Computed values

TiSiC2 in P63mc, (11-20) surface, 4.8 Å film by DFT (PBEsol) -> ionization potential 4.23 eV
NbTiO4 in No. 65, (0 1 0) surface, 6.7 Å thick layer by DFT (LDA) -> WF 4.29 eV
Cd2SeTe in P-4m2 by PBE0 -> theoretical maximum gap around the Fermi energy 2.001 eV, theoretical energy separation between the highest filled and lowest empty states 2.001 eV
TiS2 in P-3m1, sheet, 1 layer by PBE+D3(BJ) -> ΔE_f -1.32 eV per atom
Co2GeSi in No. 4, (0 0 1) surface, 9.0 Å thick layer by DFT (PBE) (remark: doubtful: it includes the strain energy of another functional's geometry) -> specific surface energy 1.78 J/m²
NbTaTiC3 in No. 156, Va_{Ti}^×, 24-atom supercell, referenced to the pure elements by optB86b-vdW (remark: doubtful: it includes the strain energy of another functional's geometry) -> defect formation enthalpy ΔH_f 6.60 eV
zinc metatitanate in No. 33, (0 1 0) surface, 5.1 Å thick layer by DFT (r2SCAN) -> theoretical lowest direct bandgap 3.417 eV; vs measured: bulk ZnTiO3 (R-3): band gap = 3.06 eV
PbAu2BaO4 in No. 12, (0 1 0) surface, 3.8 Å thick layer by DFT (PBE) -> E_vac − E_CBM 4.88 eV
MnNa2Cl4 in No. 55 by DFT (PBE) -> theoretical band gap 2.07 eV
TiZrSrBaO6 in No. 6 by MACE-MPA-0 (machine-learned potential) -> average volume per atom 13.9 Å^3/atom
cubic GaMn3 in No. 225, (1 1 0) surface, 4.0 Å thick layer by DFT (PBEsol) (remark: not the ground state; doubtful) -> WF 4.84 eV
Bi4Sb2Te9 in No. 12 by MACE-MPA-0+D3(BJ) (machine-learned potential) -> ΔE_f -0.22 eV per atom
WSSe in No. 187 by PBE+D3(BJ) -> a-axis length 3.212 angstrom, lattice parameter c 12.45 angstrom
PbMgNa2 in No. 194, (10-10) surface, 8.9 Å thick layer by DFT (PBE) -> specific surface energy 0.53 J/m²
TaMoSe4, As substituting for Se (next to 1 Mo and 2 Ta) in a sheet, 1 in 24 by DFT (r2SCAN) -> DOS within ~0.4 eV of E_F 0.459 states/eV per atom
IrTiSi2 in No. 11, Va_{Ir}^×, supercell of 32 atoms by DFT (PBEsol) -> average outward displacement of the defect's nearest neighbors -0.091 angstrom, largest host-atom relaxation distance 0.273 angstrom